When SbSiSe₃ (R3̄) is calculated with r2SCAN + spin-orbit coupling (remark: The undoped crystal's own electrons and holes change the coefficient by 10 μV/K or more up to 10¹⁹ per cm³ at 900 K, and the second set's often at heavier doping and lower temperature too. Those values hang on the gap, and on giving electrons and holes the same relaxation time. r2SCAN usually makes a gap too narrow. HSE06 gives these bands a gap of 0.89 eV), the relaxation-time-normalized electrical conductivity of the undoped crystal parallel to the a axis at 600 K is 0.0058 ×10¹⁸ per Ω m s, the relaxation-time-normalized electrical conductivity of the undoped crystal parallel to the a axis at 900 K is 0.093 ×10¹⁸ per Ω m s, the relaxation-time-normalized electrical conductivity of the undoped crystal parallel to the c axis at 600 K is 0.0041 ×10¹⁸ per Ω m s and the relaxation-time-normalized electrical conductivity of the undoped crystal parallel to the c axis at 900 K is 0.070 ×10¹⁸ per Ω m s. We ran r2SCAN + spin-orbit coupling on BaMg₄Si₃ (P4/mmm) (remark: The undoped crystal's own electrons and holes change the coefficient by 10 μV/K or more up to 10²¹ per cm³ at 300 K, up to 10²¹ at 600 K and up to 10²¹ at 900 K, and the second set's often at heavier doping and lower temperature too. Those values hang on the overlap, and on giving electrons and holes the same relaxation time. r2SCAN can close a real gap. HSE06 gives these bands no gap) and found that its intrinsic electrical conductivity divided by the relaxation time at 300 K is 35 ×10¹⁸ per Ω m s, its intrinsic electrical conductivity divided by the relaxation time at 600 K is 39 ×10¹⁸ per Ω m s and its intrinsic electrical conductivity divided by the relaxation time at 900 K is 45 ×10¹⁸ per Ω m s. We ran r2SCAN + spin-orbit coupling on Y4Te3Se4 (C2/m) and found that its intrinsic conductivity normalised by the scattering time τ along the axis of highest σ at 900 K is 0.0028 ×10¹⁸ per Ω m s, its intrinsic conductivity per relaxation time σ/τ at 900 K along the second most conductive axis is 0.00063 ×10¹⁸ per Ω m s and its undoped electrical conductivity normalised by relaxation time τ (third principal axis, 900 K) is 0.00045 ×10¹⁸ per Ω m s. We ran HSE06 + spin-orbit coupling on Ag₂Sc₂ZrS₆ (P3̄1m) and found that its intrinsic electrical conductivity divided by the relaxation time at 900 K is 0.00045 ×10¹⁸ per Ω m s. When InGeTe3 (R-3) is calculated with HSE06 + spin-orbit coupling, the intrinsic electrical conductivity divided by the relaxation time at 600 K is 0.00056 ×10¹⁸ per Ω m s and the intrinsic electrical conductivity divided by the relaxation time at 900 K is 0.026 ×10¹⁸ per Ω m s. When SnP₄ (P2₁/c) is calculated with r2SCAN + spin-orbit coupling (remark: The undoped crystal's own electrons and holes change the coefficient by 10 μV/K or more up to 10²⁰ per cm³ at 300 K, up to 10²⁰ at 600 K and up to 10²¹ at 900 K, and the second set's often at heavier doping and lower temperature too. Those values, of which some even have their sign reversed, hang on the overlap, and on giving electrons and holes the same relaxation time. r2SCAN can close a real gap. HSE06 gives these bands no gap), the intrinsic electrical conductivity divided by the relaxation time at 300 K is 38 ×10¹⁸ per Ω m s, the intrinsic electrical conductivity divided by the relaxation time at 600 K is 46 ×10¹⁸ per Ω m s and the intrinsic electrical conductivity divided by the relaxation time at 900 K is 56 ×10¹⁸ per Ω m s. We ran r2SCAN + spin-orbit coupling on Cu₂MgSiSe₄ (I4̄2m) and found that its intrinsic electrical conductivity divided by the relaxation time at 900 K is 0.0039 ×10¹⁸ per Ω m s. We ran r2SCAN + spin-orbit coupling on Rh2TeO6 (P42/mnm) (remark: The undoped crystal's own electrons and holes change the coefficient by 10 μV/K or more up to 10²⁰ per cm³ at 300 K, up to 10²¹ at 600 K and up to 10²¹ at 900 K, and the second set's often at heavier doping and lower temperature too. Those values, of which some even have their sign reversed, hang on the gap, and on giving electrons and holes the same relaxation time. r2SCAN usually makes a gap too narrow. HSE06 gives these bands a gap of 1.51 eV) and found that its relaxation-time-normalized electrical conductivity of the undoped crystal parallel to the a axis at 300 K is 1.4 ×10¹⁸ per Ω m s, its relaxation-time-normalized electrical conductivity of the undoped crystal parallel to the a axis at 600 K is 10 ×10¹⁸ per Ω m s, its relaxation-time-normalized electrical conductivity of the undoped crystal parallel to the a axis at 900 K is 22 ×10¹⁸ per Ω m s, its relaxation-time-normalized electrical conductivity of the undoped crystal parallel to the c axis at 300 K is 0.19 ×10¹⁸ per Ω m s, its relaxation-time-normalized electrical conductivity of the undoped crystal parallel to the c axis at 600 K is 1.1 ×10¹⁸ per Ω m s and its relaxation-time-normalized electrical conductivity of the undoped crystal parallel to the c axis at 900 K is 2.3 ×10¹⁸ per Ω m s.